{"compound": "Mg(SH)Cl", "space_group": "P63mc", "method": "HSE", "theoretical energy gap [eV]": 4.82}